Simulation summary

a-Si:H (10% H, H12Si108 cell), reaction Si-H + HCl → Si-Cl + H2 of one molecule with one Si-H bond, at one representative 1.5 Å bond, attacked Si with bond lengths Si–H 1.50 Å and Si–Si 2.33, 2.35 and 2.48 Å, leaving H bonded to 1 Si | transition-state theory on r2SCAN+rVV10 (remark: not checked against measurements; a learned potential made the glass; some cells of the glass have a lower form; no tunnelling or back reaction) | reaction rate per bond at 400 °C in equilibrium with a gas reservoir at 1 bar (log10 of the value in s⁻¹) -2.6 | reaction rate per bond at 900 °C in equilibrium with a gas reservoir at 1 bar (log10 of the value in s⁻¹) 1.1